Calculated properties

Compound & System & Functional & Remark & Result \\
\hline
Al-doped ZnTe (F-43m, 6.25% of Zn sites substituted, 1.1×10²¹ cm⁻³) & neutral dopants in a periodic supercell, lattice constants fixed at the undoped r2SCAN+rVV10 values, without SOC & LAK on r²SCAN geometries & not checked against measurements & dopant scattering potential for electrons (rms matrix element times cell volume, between states 1.03 Å⁻¹ apart and 0.39 eV from the band edge) 36 eV Å³ \\
Si-substituted rutile GeO$_2$ (P42/mnm) ([Si] = 7.5×10²⁰ cm⁻³, 2.08% of Ge sites) & periodic dopants in charge state q = 0, undoped lattice parameters from r2SCAN, w/o SOC & TASK on r²SCAN geometries & not checked against measurements & dopant scattering potential for electrons (rms matrix element times cell volume, between states 0.62 Å⁻¹ apart and 1.07 eV from the band edge) 45 eV Å³ \\
GaAs (F-43m) with Hf on 1.56% of the Ga sites (3.4×10²⁰ cm⁻³) & periodic array of neutral dopants, at the undoped r2SCAN lattice, no spin-orbit coupling & TASK on r²SCAN geometries & not checked against measurements & dopant scattering potential for electrons (rms matrix element times cell volume, between states 0.96 Å⁻¹ apart and 0.43 eV from the band edge) 57 eV Å³ \\
P-4m2 phase of GaAlAs$_2$ with sulfur substituted for 1.56% of its arsenic atoms (3.4×10²⁰ dopants per cm³) & ordered alloy, periodic dopants in charge state q = 0, undoped lattice parameters from r2SCAN, w/o SOC & LAK on r²SCAN geometries & not checked against measurements & dopant scattering potential for electrons (rms matrix element times cell volume, between states 1.11 Å⁻¹ apart and 0.00 eV from the band edge) 150 eV Å³ \\
wurtzite CdS (P6₃mc) containing 1.2×10²¹ cm⁻³ of Br on the S site (6.25% substitution) & neutral dopants in a periodic supercell, lattice constants fixed at the undoped r2SCAN+rVV10 values, without SOC & LAK on r²SCAN geometries & not checked against measurements & dopant scattering potential for electrons (rms matrix element times cell volume, between states 0.47 Å⁻¹ apart and 0.85 eV from the band edge) 62 eV Å³ \\
Sn-doped BP (F-43m, 6.25% of B sites substituted, 2.7×10²¹ cm⁻³) & periodic dopants in charge state q = 0, undoped lattice parameters from r2SCAN, w/o SOC & TASK on r²SCAN geometries & not checked against measurements & dopant scattering potential for electrons (rms matrix element times cell volume, between states 1.39 Å⁻¹ apart and 0.10 eV from the band edge) 110 eV Å³ \\
P-4m2 phase of Si$_3$Ge with lead substituted for 1.04% of its silicon atoms (3.8×10²⁰ dopants per cm³) & ordered alloy host, neutral dopants in a periodic supercell, site with 2 Si and 2 Ge neighbors, lattice fixed at undoped r2SCAN values, C$_{2v}$ site, without spin-orbit coupling & HSE06 on r²SCAN geometries & not checked against measurements; another form is close in energy, and other methods may prefer it & dopant scattering potential for electrons (rms matrix element times cell volume, between states 0.57 Å⁻¹ apart and 0.21 eV from the band edge) 34 eV Å³ \\
heavily doped Si (Fd-3m) with O substituting for 0.781% of the host atoms (3.9×10²⁰ cm⁻³) & periodically repeated neutral impurities of C$_{2v}$ symmetry, r2SCAN lattice of the pure host, spin-orbit coupling not included & TASK on r²SCAN geometries & not checked against measurements & dopant scattering potential for electrons (rms matrix element times cell volume, between states 0.58 Å⁻¹ apart and 0.04 eV from the band edge) 67 eV Å³ \\